formula & symmetry & case & theory & result \\
\hline
Hg2Cd3SeTe4 & #160 & under biaxial strain of -1.6% in the (10-10) plane & r2SCAN & min. optical phonon freq. at Γ (imag. as negative) 15.23 cm-1 \\
GaCu4Hf & #216 & - & MACE-MPA-0 (machine-learned potential) & min. optical phonon freq. at Γ (imag. as negative) 70.89 cm-1 \\
SO3 & #14 & under biaxial strain of +2.25% in the (001) plane & rVV10 & min. optical phonon freq. at Γ (imag. as negative) 43.98 cm-1 \\
ordered Sn0.6Ge0.2Si0.2 & #160 & under +3.6% shear between [1-100] and [0001] & GFN1-xTB (tight binding) & min. optical phonon freq. at Γ (imag. as negative) 20.11 cm-1 \\
ordered TiS1.5Te0.5 & #156 & - & r2SCAN+D3(BJ) & min. optical phonon freq. at Γ (imag. as negative) 32.75 cm-1 \\
Ti2CO & P4/mmm & - & r2SCAN & min. optical phonon freq. at Γ (imag. as negative) 246.9 cm-1 \\
BaSr2MgSi2O8 & P-3m1 & - & HSE06 & min. optical phonon freq. at Γ (imag. as negative) 64.25 cm-1 \\
ZrBi2BaO6 & #148 & at 4.5 GPa & r2SCAN & min. optical phonon freq. at Γ (imag. as negative) 46.00 cm-1; average high-frequency dielectric constant 4.872; static refractive index n(0) averaged over directions 2.207; birefringence n∥ − n⊥ relative to the optic axis -0.053 \\